Computed values

Compound & Case & Method & Remark & max. Cl-Si bond length (adsorbate) [angstrom] & r(Si–H) within the adsorbate [angstrom] \\
\hline
SiHCl$_3$ adsorbate on the Si termination of NiSi$_2$(111) with an existing CO adlayer (7.8 CO nm⁻²) & in-plane cell area 1.15 nm² & rev-vdW-DF2 & the surface itself rearranges; the layer rearranges into a lower form than its reference; the layer is metastable & 2.06 & 1.48 \\